crystal & symmetry & system & theory & result \\
\hline
CoIn8 & P-62m & +1.5% biaxial strain in the (0001) plane & DFT (r2SCAN) & volume 23.7 Å³ per atom \\
C$_{12}$H$_8$N$_2$Te$_4$ & P$\bar{1}$ & -1% biaxial strain in the (001) plane & MS0 & density of states within about 0.4 eV of the Fermi level 0.080 states/eV per atom \\